Calculated properties

Compound; Space group; Case; Method; Remark; Result
underdense amorphous InGaZnO4 of density 4.75 g/cm³; -; "Zn atom (bonded to 3 O; 2.52 Å from the defect) at interstitial H (charge -1; as a hydroxyl; nearest metals Zn at 2.5 Å, Zn at 2.5 Å, Zn at 3.2 Å, Ga at 3.6 Å and In at 3.6 Å)"; DFT (r2SCAN); "such values missed their lab check; a learned potential made the glass; metals trap two of the electrons, and in HSE06 such forms are almost never as stable as charge +1"; "⁶⁷Zn NMR quadrupolar coupling parameter C_Q 25.4 MHz; quadrupole asymmetry parameter η 0.34"
bare Cu(111) slab; -; "reaction HfCp(NMe2)3 → C11H22HfN3* + H* (by C-H scission; HfCp(NMe2)3 = (cyclopentadienyl)tris(dimethylamido)hafnium) at a full inhibitor layer of acetic acid (bound by AcOH → C2H3O2* + ½ H2; 6.7 per nm²), less one molecule per cell,, 1.48 nm² surface unit cell, gas-phase pressure of 10 Pa"; transition-state theory on optB88-vdW//r2SCAN+rVV10; "not checked against measurements; a product has no bond to the surface, and might desorb; an unconfirmed saddle; with estimated vibrations"; log10 of the rate constant of the reverse reaction in s⁻¹ at 250 °C 9.0
SiO2; -; Si primary knock-on atom (PKA), α-quartz prototype, PKA CN = 4 (O), N = 180 atoms, T = 0 K, v_0 along [-0.76 1 -0.24 0.7], 9° to a PKA→neighbor bond, impact parameter b = 0.2 Å for O 1.6 Å downrange; r2SCAN molecular dynamics; -; highest kinetic energy reached by any atom except the primary knock-on atom after a recoil of 29.7 eV 16.3 eV
interstitial hydrogen in amorphous indium zinc oxide (In:Zn = 1:2); -; simulation cell of 156 atoms, sample ID 5, Fermi level at the conduction band bottom, energies vs. ½H2; HISS; "a learned potential made the glass; the activation energy is too high, to judge by measurements"; combined formation (lowest) and long-range migration energy, E_f + E_b, in the +1 charge state 0.30 eV
Al0.75Sc0.25N in the flat-layer P6_3/mmc-type hexagonal structure (planarity imposed), 16.7% of cation sites occupied by Y; -; no applied stress, one SQS realization with cell contents Al28Sc12Y8N48; DFT (PBEsol); not checked against measurements; "unit-cell edge length a 3.513 Å; unit-cell dimension along the c axis 4.417 Å"
gas-phase dissociation Si(NHMe) → Si + NHMe; -; -; PBE0-D3(BJ)//ωB97X-D3(BJ); not checked against measurements; 0 K bond dissociation energy 4.10 eV
nitrogen-on-oxygen substitutional defect in amorphous indium-gallium-zinc oxide (In:Ga:Zn molar ratio of 4:2:3); -; nearest neighbors of the original O atom: Ga (1.82 Å), Zn (1.97 Å), Zn (2.02 Å), In (2.26 Å); hybrid DFT (HSE06); "a learned potential made the glass; not checked against measurements, and a related check on crystals missed; a single hole may be bound too weakly; one site in one model"; effective correlation energy U -0.19 eV
CoSi2; Fm-3m; fluorite phase, relaxed tensile test along [100], constant confining pressure of 4 GPa, σ and ε referenced to the hydrostatically compressed crystal; DFT (r2SCAN); "run without spin, though a magnetic state lies lower at the highest stress; past the first instability in r2SCAN"; "volume change at 60% tensile strain 28.0 %; volume change at 62.5% tensile strain 29.6 %; volume change at 65% tensile strain 31.2 %; volume change at 67.5% tensile strain 32.9 %"
GaAs; -; W in an interstitial position (W_i), most favourable atomic arrangement for each defect charge; hybrid DFT (HSE06); -; "change in defect formation energy at -1.5% volumetric strain under hydrostatic deformation, charge state +1, Fermi level at the VBM 59 meV; change in defect formation energy at +1.5% volumetric strain under hydrostatic deformation, charge state +1, Fermi level at the VBM -54 meV; change in defect formation energy at -2% biaxial strain in the (001) plane, most favorable orientation, charge state +1, Fermi level at the VBM 157 meV; change in defect formation energy at +2% biaxial strain in the (001) plane, most favorable orientation, charge state +1, Fermi level at the VBM 48 meV; change in defect formation energy at -1% strain under uniaxial stress along [110] for charge state +1, most favorable orientation, Fermi level at the VBM 70 meV; change in defect formation energy at +1% strain under uniaxial stress along [110] for charge state +1, most favorable orientation, Fermi level at the VBM 1 meV"
reaction Ti(CH3CH(CH3)O)4(NH3)* → Ti(CH3CH(CH3)O)4* + NH3* on N/Ti-terminated TiN(100); -; -; r2SCAN+rVV10//rev-vdW-DF2; "the same calculation in rev-vdW-DF2 missed its lab check; no saddle was found on the path"; barrier along the proposed path, relative to the adsorbed reactant 0.47 eV
F-terminated α-Al2O3(0001) (15.3 F/nm²); -; ligand transfer F* + Si(CH3)3(NMe2) → NMe2* + SiF(CH3)3, which hands NMe2 to a top Al atom (originally bonded to 3 O and 3 F), in-plane supercell area: 1.37 nm2; HSE06-D3(BJ)//r2SCAN+rVV10; not checked against measurements; "adsorption energy of the reactant in the initial state, negative when bound -0.59 eV; reaction energy with the surface in its lowest-energy configuration found, separated reactants to separated products 0.80 eV"
cleavage of the MoF4(NCO)–F bond in gas-phase MoF5(NCO); -; -; r2SCAN-D4//ωB97X-D3(BJ); not checked against measurements; 0 K bond dissociation energy 4.07 eV